DFT results

NaAgIn2S4 (I-4) / r2SCAN+rVV10 / band centre from the valence band top (filled shells, S 3p): -2.26 eV
CeCd2I8 (C2/m) / r2SCAN+rVV10 / mean Bader charge (Ce): 1.86 e / mean Bader charge (Cd): 0.80 e / mean Bader charge (I): -0.43 e
PdBr3F (C2/m) / r²SCAN / mean interband ε2 from 800 to 2500 nm: 3.3
NaW2O2Cl6 (Imm2) / r2SCAN+U+rVV10 / formation energy: -1.51 eV per atom